First-principles data

tetragonal NbZn5Zr4 (P4/mmm), neutral vacancy on the Zn sublattice (site 1 of 3), 40-atom supercell; DFT-r2SCAN; N(E) within ~0.4 eV of EF: 0.644 states/eV per atom
hexagonal GeTaV (P-62m); LDA (VWN); N(E) within ~0.4 eV of EF: 0.854 states/eV per atom; spin polarization P close to the Fermi level: -8.65 %; maximum atom-resolved spin moment: 0.736 μ_B
Hf5Si3 (P63/mcm), Ga substituting for Si, 1 in 12; DFT-r2SCAN; N(E) within ~0.4 eV of EF: 0.442 states/eV per atom
Mg3Y3PdCuGa (P3), neutral Y interstitial, 27-atom cell; HSE12s; N(E) within ~0.4 eV of EF: 0.541 states/eV per atom
tetragonal Au2RhZn3 (P4/mmm); BEEF-vdW; N(E) within ~0.4 eV of EF: 0.296 states/eV per atom
orthorhombic CCoFeMnSc (Pmmm); vdW-DF; N(E) within ~0.4 eV of EF: 0.881 states/eV per atom; spin polarization P close to the Fermi level: -35.50 %; maximum atom-resolved spin moment: 1.595 μ_B
tetragonal Al4CuNi2Pt (P4mm); DFT-PBEsol; N(E) within ~0.4 eV of EF: 0.346 states/eV per atom
tetragonal Ni6S2Si (I4mm), Ga substitutional on Si, sublattice concentration 1/4; DFT-PBEsol; N(E) within ~0.4 eV of EF: 0.621 states/eV per atom
trigonal PdTlY (P31m); HSE03; N(E) within ~0.4 eV of EF: 0.532 states/eV per atom
SrCa2YSe4 (P2/m), neutral Y-on-Ca antisite (site 1 of 2), 32-atom cell; DFT-HSE06; N(E) within ~0.4 eV of EF: 0.245 states/eV per atom
tetragonal Ba2IrO4 (I4/mmm), Rb substitutional on Ba, sublattice concentration 1/10; DFT-HSE06; N(E) within ~0.4 eV of EF: 0.365 states/eV per atom
Ba6Pt2PdAu (R3), neutral Pd interstitial, 30-atom cell; DFT-HSE06; N(E) within ~0.4 eV of EF: 0.482 states/eV per atom
orthorhombic Cu2La2O5 (Pbam), Ta substitutional on Cu, sublattice concentration 1/8; DFT-r2SCAN (remark: doubtful: the average over energy may be far from the value at the Fermi level itself, and can even change the other way); N(E) within ~0.4 eV of EF: 0.192 states/eV per atom
tetragonal Fe6GaGe (P4/mmm), Si substitutional on Ge, sublattice concentration 1/4; optB88-vdW; N(E) within ~0.4 eV of EF: 0.686 states/eV per atom; spin polarization P close to the Fermi level: -47.06 %; cell spin magnetic moment: 53.36 μ_B; maximum atom-resolved spin moment: 2.308 μ_B
TiNb2Zn6 (P6/mmm); OFR2; N(E) within ~0.4 eV of EF: 0.575 states/eV per atom
monoclinic AlIn3La4Zn4 (Pm); DFT-PBEsol; N(E) within ~0.4 eV of EF: 0.648 states/eV per atom; shear modulus (VRH average): 37.29 GPa; E_Hill: 92.28 GPa; frequency of the highest optical mode at Γ in the computed cell: 266.2 cm^-1; mixing energy relative to LaZnAl and LaZnIn in the C2/m structure: 3.621 meV atom⁻¹; Poisson's ratio (Voigt–Reuss–Hill average): 0.237
Mg4Pd2GaAl (P-6m2), Au substituting for Pd (next to 3 Al and 8 Mg), 1 in 8; HSE03 (remark: doubtful); N(E) within ~0.4 eV of EF: 0.231 states/eV per atom
orthorhombic Ge4HfLa2Pt3 (C222), As substitutional on Ge (site 1 of 3), sublattice concentration 1/12; DFT-PBEsol; N(E) within ~0.4 eV of EF: 0.380 states/eV per atom
trigonal C4Si2TaTi5 (P-3m1), W substitutional on Ti (site 1 of 3), sublattice concentration 1/20; HSE12s; N(E) within ~0.4 eV of EF: 0.265 states/eV per atom
TiAl3 (R-3m), neutral Al-on-Ti antisite, 36-atom cell; DFT-r2SCAN; N(E) within ~0.4 eV of EF: 0.458 states/eV per atom
trigonal Co2Ga4Hf3 (P3), neutral vacancy on the Co sublattice (next to 3 Ga and 6 Hf), 27-atom supercell; HISS; N(E) within ~0.4 eV of EF: 0.303 states/eV per atom
hexagonal In3Ir2Sc3 (P-62m), neutral vacancy on the Sc sublattice, 24-atom supercell; DFT-HSE06; N(E) within ~0.4 eV of EF: 0.535 states/eV per atom
tetragonal Cu2GaTe4Zn (I-42m); BEEF-vdW; N(E) within ~0.4 eV of EF: 0.444 states/eV per atom
VPd12Ag3 (P4/mmm), neutral Ag vacancy (site 2 of 2), 32-atom cell; r²SCAN+D3(BJ)-ATM; N(E) within ~0.4 eV of EF: 0.958 states/eV per atom
tetragonal Ba3LaO12Ti4 (P4/mmm), Hf substitutional on Ba (site 2 of 3), sublattice concentration 1/6; r²SCAN+rVV10; N(E) within ~0.4 eV of EF: 0.337 states/eV per atom
hexagonal Au3Mg5 (P63/mcm), Cd substitutional on Mg (8-fold site), sublattice concentration 1/20; DFT-r2SCAN (remark: doubtful); N(E) within ~0.4 eV of EF: 0.314 states/eV per atom
tetragonal GaSc2Zn (P4/mmm), Li substitutional on Ga, sublattice concentration 1/8; SOGGA; N(E) within ~0.4 eV of EF: 0.712 states/eV per atom
monoclinic CaCu12 (C2/m), neutral vacancy on the Cu sublattice (site 2 of 3), 26-atom supercell; r²SCAN+D3(BJ)-ATM; N(E) within ~0.4 eV of EF: 0.294 states/eV per atom
MgHf5Ir6 (C2/m); DFT-r2SCAN; N(E) within ~0.4 eV of EF: 0.522 states/eV per atom
L12 Ni3Pt, Sc substitutional on Ni, sublattice concentration 1/24; DFT-PBEsol; N(E) within ~0.4 eV of EF: 1.483 states/eV per atom; spin polarization P close to the Fermi level: -47.03 %; maximum atom-resolved spin moment: 0.703 μ_B
rhombohedral Ag2Cl6Rh (R-3), neutral vacancy on the Rh sublattice, 36-atom supercell; DFT (LDA); N(E) within ~0.4 eV of EF: 0.729 states/eV per atom
AuCu2AlS4 (I-42m), Cd substituting for Al, 1 in 4; SOGGA; N(E) within ~0.4 eV of EF: 0.620 states/eV per atom